At the HSE06 level, Ni3Au3Pd2 in C222 (remark: doubtful: the reference from which the result counts may be unsound) shows an energy of mixing from Ni3Pd and Au3Pd in the I4/mmm structure of -48.76 meV/atom.